According to HSE, the (W_Hf–Zr_Hf) defect complex in monoclinic hafnium oxide (q = +1, S = 1/2, approximately C1 symmetry) has a net spin on all the Hf atoms of 0.03 electrons, a net spin on all the O atoms of 0.20 electrons, a net spin on all the W atoms of 0.76 electrons and a net spin on all the Zr atoms of 0.00 electrons.
At the HSE level, the (Sc_Hf–Ta_Hf) defect complex in ordered Hf0.5Zr0.5O2 [Pc] (spin-1/2 center of approximate C1 symmetry in the -1 charge state, polar o-phase, Hf and Zr ordered on alternate (001) planes) shows a net spin on all the Hf atoms of 0.01 electrons, a net spin on all the O atoms of 0.23 electrons, a net spin on all the Sc atoms of 0.00 electrons, a net spin on all the Ta atoms of 0.69 electrons and a net spin on all the Zr atoms of 0.07 electrons.
According to PBEsol on HSE06 geometries, the (P_Si–Ti_Hf) defect complex in zircon-type hafnium silicate (q = -2, S = 1/2, approximately C1 symmetry) has a net spin on all the Hf atoms of 0.02 electrons, a net spin on all the O atoms of 0.08 electrons, a net spin on all the P atoms of 0.00 electrons, a net spin on all the Si atoms of 0.00 electrons and a net spin on all the Ti atoms of 0.90 electrons.